Simulation summary

crystal; space group; case; method; remark; result
Y11Mg9Co4; Cmmm; -; DFT-r2SCAN; the magnetic order is undecided; net spin moment 0.09 μB per atom
chalcopyrite CdSnAs2; I-42d; (100) surface; r2SCAN+rVV10; -; γ_surf 0.73 J/m^2
Sr3V2O8; R-3m; -; a fit to the RPA's screening (on r2SCAN's bands); -; range-separation parameter of the model dielectric function 1.41 Å⁻¹
AgAsTeO6; P312; -; DFT-r2SCAN; -; net spin moment 0.00 μB per atom
SmNiZn2; Cmcm; -; DFT-r2SCAN; 4f moments left out; net spin moment 0.00 μB per atom
ErRhP(101) surface; Pnma; -; DFT-r2SCAN; -; γ_surf 1.26 J/m^2
V6Cr3Mn; P21/m; -; DFT-r2SCAN; -; "shear modulus G 72 GPa; E 184 GPa"
SrPb3S4(021) surface; Cmmm; -; r2SCAN+rVV10; -; γ_surf 0.39 J/m^2